Simulation summary

α-cristobalite SiO2(101) with 4.9 single silanols per nm², C atom (in a molecule with no bond to the surface; bonded to 2 H and 2 C) of intact adsorbed EtCOOH, coverage 0.61 per nm²
functional: PBEsol ΔSCF on r²SCAN+rVV10 geometries
remark: its lab check passed, but had no case like this
carbon 1s ionisation energy referred to the adsorbate-free surface's vacuum level after calibration against a single measured line: 291.10 eV